First-principles data

## trigonal molybdenum sulfoselenide (MoSeS) in P-3m1, Ni_{Mo} defect
r2SCAN+rVV10 with HSE06 band edges results
remark: further charges may be stable
unpaired electrons (charge +1): 1

## tetragonal Al4 Co1 Ge2 Sc2 in I4/mmm, (103)-oriented surface, top layer Sc, then Al
r2SCAN meta-GGA results
tensile surface stress averaged over directions: 0.4 N/m

## Y3Mg3Ir2Ag in P-62m, (0001) surface, ending in Y3Ag over Mg3Ir2
r2SCAN meta-GGA results
work function: 3.19 eV

## LaCu0.125Al0.875O3 in R-3c, random solid solution
r2SCAN meta-GGA results
volume: 11.0 Å³ per atom

## aluminium nitride (AlN), Ti_{Al}–Zr_{Al}
HSE06 hybrid DFT results
transition level above valence band (+2/+1): 2.82 eV
transition level below conduction band (+2/+1): 2.78 eV
transition level above valence band (+1/0): 4.09 eV
transition level below conduction band (+1/0): 1.51 eV
transition level above valence band (0/-1): 4.73 eV
transition level below conduction band (0/-1): 0.87 eV

## rhombohedral silver tantalate (AgTaO3) in R-3c, vanadium replacing Ta
r2SCAN with HSE06 band edges results
remark: further charges may be stable
zero phonon line (hole capture at charge -1): 1.94 eV
relaxation energy (hole capture at charge -1): 0.70 eV
mean phonon energy (hole capture at charge -1): 80 meV
classical barrier to nonradiative capture (hole capture at charge -1): 0.56 eV
emission peak if radiative (hole capture at charge -1): 1.25 eV
emission width at 300 K (hole capture at charge -1): 0.58 eV

## rock-salt strontium monosulfide, V_{S} defect
HSE06 hybrid DFT results
remark: further charges may be stable
transition level above valence band (+2/+1): 1.60 eV
transition level below conduction band (+2/+1): 1.84 eV
transition level above valence band (+1/0): 2.85 eV
transition level below conduction band (+1/0): 0.59 eV

## h-boron nitride, C_{B}–Mg_{B}
PBE0 results
transition level above valence band (+1/0): 1.41 eV